Computed values

compound & symmetry & case & method & result \\
\hline
HgMg3S2Te2 & P3m1 & (11-20) surface, 10.8 Å film & DFT (PBEsol) & mean nearest-neighbor separation 2.516 angstrom; slab thickness d between the centres of the outermost atoms 9.733 angstrom; minimum nearest-neighbour distance 2.358 angstrom \\
Sb2Te3 (antimony(III) telluride) & - & 2D slab & LAK & ionization potential (IP) 5.0 eV \\
rhombohedral Sn2S3Se & R-3m & - & DFT (PBE) & bulk elastic modulus 35 GPa \\
TaNbTiVSe8 & P-1 & - & PET-OMat-S (machine-learned potential) & bulk elastic modulus 56 GPa \\